First-principles data

Within r2SCAN+rVV10, the potassium copper chloride K$_4$CuCl$_3$ [Pm$\bar{3}$m] is found to have a magnetic moment of 0.00 μB/atom.
Within r²SCAN, NOClF$_2$ [Pm] is found to have a volume of 15.9 Å³/atom.
Within phonons alone in PBEsol, at 300 K, the sodium hafnium nitride NaHf$_3$N$_4$ [R$\bar{3}$m] is found to have a mean free path of electrons at 300 K of 2.4 nm.
Within r2SCAN+rVV10, the barium platinum telluride Ba$_3$PtTe$_2$ [Immm] is found to have a formation energy of -1.59 eV/atom.
Ba$_3$YP$_3$O$_{12}$ [R3c] was studied in r²SCAN, where its formation energy equals -3.16 eV/atom.
the hafnium molybdenum boride Hf$_2$MoB$_6$ [R$\bar{3}$m] was studied in r²SCAN, where its width of the hyperbolic range of photon energy equals 0.00 eV, its chroma C* equals 9, its lightness L* equals 76, its redness a* equals -1, its yellowness b* equals 9 and its least plasma energy over polarisations equals 6.11 eV.
the Y-Rh-Bi compound YRhBi [F$\bar{4}$3m] was studied in GGA-PBE, where its magnetic moment equals 0.00 μB/atom.
Within r2SCAN+rVV10, the bismuth palladium telluride BiPd$_2$Te$_3$ [P3m1] is found to have a magnetic moment of 0.00 μB/atom.